First-principles data

We ran PBEsol on tetragonal PrFe2Ge2 in I4/mmm (sheared by +3.38% between the [100] and [001] axes) and found that its σ_shear is 2.454 GPa.
When ScAl3O6 in R3 is calculated with LDA (remark: doubtful), the hole effective mass (harmonic mean over directions) is 1.045 m_0.
When an isolated sheet of HfSnSe2S2 (uniaxially strained in-plane by +1.6%, normal to a shortest lattice vector) is calculated with TPSS, the calculated band gap is 0.0 eV.
We ran PET-OMat-S+D3(BJ) (machine-learned potential) on monoclinic As2Se3 in C2/m (+2% isotropic strain within the (100) plane) (remark: without LO-TO splitting) and found that its highest optical phonon frequency at Γ is 240 cm-1.
When Co2Pt2PbGe in P-6m2 is calculated with r2SCAN (remark: doubtful), the volume is 16 Å³ per atom.
We ran r2SCAN on SnGe3Te4 in Cm and found that its shortest Ge nearest-neighbour distance is 2.802 Å and its first-shell Ge bond distance (max.) is 3.353 Å.
When trigonal AgCo2 in P-3m1 is calculated with PBE, the frequency of the lowest Γ-point optical mode (negative values denote imaginary frequencies) is 66.10 cm-1.
When Ru4SiPd in P-6m2 is calculated with PBE, the spin polarization near the Fermi level is 5.30 % and the highest spin moment of any atom is 0.748 Bohr magnetons.